Calculated properties

Task: estimate the GFN1-xTB (tight binding) result for In$_{3}$GaP$_{4}$ in #160.
Answer: V/N 25.3 Å³ per atom

Task: estimate the Stillinger-Weber (force field) result for Zn$_{3}$SSe$_{2}$ in #44.
Answer: V/N 21.9 Å³ per atom

Task: estimate the MACE-MPA-0 (machine-learned potential) result for W$_{2}$MoO$_{9}$ in #65 (-1% equibiaxial strain in (001)).
Answer: V/N 15.3 Å³ per atom

Task: estimate the PET-OMAD-S+D3(BJ) (machine-learned potential) result for HfSn$_{3}$S$_{8}$ in #10.
Answer: V/N 21.0 Å³ per atom

Q: What does SevenNet-0 (machine-learned potential) give for NaCo5O3F5 in Cm (remark: not the ground state)?
A: The V/N is 12.2 Å³ per atom.

Task: estimate the DFT-PBEsol result for Mn$_{2}$OS in #187 (external pressure of 10 GPa).
Answer: V/N 10.0 Å³ per atom

Q: What does PET-MAD-S 1.6 (machine-learned potential) give for TiMoSi$_{4}$ in #38 (+3% equibiaxial strain in (001))?
A: The V/N is 14.3 Å³ per atom.

Q: What does DFT-PBE give for AgAl$_{5}$Te$_{8}$ in #216?
A: The V/N is 28.7 Å³ per atom.